First-principles data

β-gallium sesquioxide (#12), $\mathrm{Li_{Ga}}$-$\mathrm{Zr_{Ga}}$ complex, charge 0, spin 1/2, on the Ga site with 4 O at a mean 1.84 Å and the Ga site with 6 O at a mean 2.00 Å, about C1 symmetry, nucleus: Li with 4 O at 1.86 to 1.94 Å, part of the defect, 1.94 Å from the atom with the most spin | HSE06 hybrid DFT | A(⁷Li) principal value (smallest in magnitude) 2.78 MHz | ⁷Li A-tensor eigenvalue with the second-largest absolute value -5.39 MHz | largest-magnitude principal value of the ⁷Li hyperfine tensor -6.22 MHz